According to LAK on r2SCAN geometries, Si-site-doped SiGe (F-43m) with 7.3×10²⁰ Be atoms per cm³ (3.12% of that sublattice) (ordered alloy, neutral dopants in a periodic supercell, undoped r2SCAN lattice parameters, without SOC) (remark: not checked against measurements) has an energy of the L valley above the CBM (undoped) of 0.451 eV and a L-valley energy shift with respect to the CB edge due to doping of 0.010 eV.
According to DFT-HSE06, the O–O complex (O_i–O_i) in ferroelectric orthorhombic hafnium dioxide (charge state -1, total spin 1/2, approximate point group C1) (remark: this charge is never the stable one; the electron may be partly the host's own) has a total spin population on the Hf atoms of -0.01 electrons and a total spin population on the O atoms of 1.01 electrons.
According to r2SCAN+rVV10, the etch step (*O)2Si(OH)2 + H2O(g) → (*O)Si(OH)3 + *OH (H2O breaking the Si-O back bond; once the site has reacted with 1 H2O) on α-cristobalite SiO2(101) with 4.9 NH2 per nm² (1.63 nm² cell) (remark: the surface is metastable, as it has a lower form) has an out-of-plane dipole change per cell with the reaction products still adsorbed (relative to the surface before reaction, positive outwards) of 0.08 e Å.
At the DFT-HSE06 level, complex of one oxygen vacancy and 2 fluorine atoms near the a-La2O3/a-HfO2 interface (depth in a-HfO2 = 0.5 Å, relative to interface 1) (remark: one site in one model; a metastable level; the glass itself may hold the carrier; includes a wider rearrangement of the stack; its depth differs with its charge; this method missed its lab check) shows a thermodynamic charge-state transition energy (+1/0) measured from the valence band top of amorphous La2O3 of 0.37 eV.
According to rev-vdW-DF2, Al(C2H5)3I adsorbed on the Al/Cu-terminated (101) surface of θ-CuAl2 (remark: this method missed its lab check) has an E_form using solid Al and CH4, HI and H2 gases as references of 1.91 eV.
According to DFT-PBEsol, a single Na adatom on Au(111) (remark: the same calculation in r2SCAN+rVV10 missed its lab check on barriers) has an adatom migration barrier for hopping in the most favorable direction of 0.022 eV.
At the DFT-PBEsol level, a single Pt adatom on monolayer h-BN (remark: the same calculation in r2SCAN+rVV10 missed its lab check on barriers) shows an adatom migration barrier for hopping in the most favorable direction of 0.787 eV.
According to RPBE, the C–Re complex (C_S–Re_Mo) in 2H-molybdenum(IV) sulfide (2H polytype, at the measured lattice, charge -1, Cs symmetry, local vibrational mode: the 2nd highest of 3) has a harmonic wavenumber ν̃ of 586 cm^-1.
According to LAK on r2SCAN geometries, a Zn atom (bonded to 4 O; 3.00 Å from the defect) at interstitial H (charge -1; as a hydroxyl; nearest metals Zn at 2.4 Å, Ga at 2.4 Å, In at 2.6 Å, In at 2.8 Å and Zn at 3.0 Å) in amorphous In-Ga-Zn-O (In:Ga:Zn = 2:1:3) (remark: such values missed their lab check; a learned potential made the glass; metals trap two of the electrons, and in HSE06 such forms are almost never as stable as charge +1) has a QCC C_Q for Zn-67 of -25.5 MHz.
At the PBEsol ΔSCF on r2SCAN+rVV10 geometries level, a C atom (bonded to 2 H and 2 F) of intact adsorbed CH2F2 on Ru(0001), with a quarter layer of O in hcp hollows (2×2) (coverage 0.99 per nm²) (remark: its lab check passed, but had no case like this) shows a C 1s core-level binding energy (CLBE, Fermi-level reference, aligned to one measured peak) of 288.96 eV.
According to binary-encounter-Bethe (BEB) theory on G0W0 levels//ωB97X-D3(BJ), gaseous SnMe2I2 (name: diiododimethyltin) (remark: not checked against measurements) has a total ionization cross section at an incident electron energy of 70 eV of 21.4 Å², a total ionization cross section at an incident electron energy of 100 eV of 19.7 Å², a total ionization cross section at an incident electron energy of 200 eV of 14.4 Å², a total ionization cross section at an incident electron energy of 500 eV of 7.97 Å² and a total ionization cross section at an incident electron energy of 1000 eV of 4.71 Å².
At the DFT-HSE06 level, the Ga–H complex (Ga_Hf–H_i) in hafnium zirconate (Pc, #7) (polar orthorhombic phase, Hf and Zr in alternate (001) planes, charge +1, spin 1/2, about C1 symmetry, nucleus: O with 1 Hf at 2.02 Å, 1 Zr at 2.14 Å and 1 O at 2.27 Å, with the most spin) (remark: a lower, rearranged state exists) shows a smallest-magnitude principal value of the ¹⁷O hyperfine tensor of 46.5 MHz, a ¹⁷O HFC principal value Aii (second largest in magnitude) of 48.2 MHz, a largest-magnitude principal value of the ¹⁷O hyperfine tensor of -229 MHz and a core-polarization contribution to the ¹⁷O isotropic hyperfine coupling constant of 79.5 MHz.
At the rev-vdW-DF2 level, adsorbed N on the stepped (211) face of Rh (N adlayer at 9.9 at./nm² (7 at./cell), energetically preferred site of the most weakly held atom, rest of the layer still on the surface) (remark: metastable, as a structure with two adatoms bonded lies lower) shows a maximum host-atom displacement induced by all N atoms in the cell of 1.08 Å and an elastic energy stored in the cell's host lattice by all its nitrogen atoms of 4.15 eV.
According to LAK on r2SCAN geometries, an O atom (bonded to 1 In, 2 Ga and 1 Zn; 2.89 Å from the defect) at interstitial H (charge -1; as a hydroxyl; nearest metals Ga at 2.5 Å, In at 2.7 Å, Ga at 2.9 Å, In at 2.9 Å and Ga at 3.1 Å) in amorphous In-Ga-Zn oxide (In:Ga:Zn = 2:3:1) (remark: such values missed their lab check; a learned potential made the glass; metals trap two of the electrons, and in HSE06 such forms are almost never as stable as charge +1) has a C_Q(¹⁷O) of 3.85 MHz.
At the RPBE on rescaled r2SCAN geometries level, an additional He atom in a-Ru50Ta50 (avg. over cells, w/o ZPE) (remark: not checked against measurements; a site's energy may be too low, if the glass itself settled; a learned potential made the glass) shows a lowest solution energy per atom vs. He gas of 2.78 eV.
At the DFT-r2SCAN level, diffusion of the pair of substitutional W and a vacancy on Ni sites along the (011) twin boundary in MnP-type NiSi (remark: not checked against measurements) shows a defect segregation energy with respect to bulk NiSi (negative = bound) of -0.47 eV.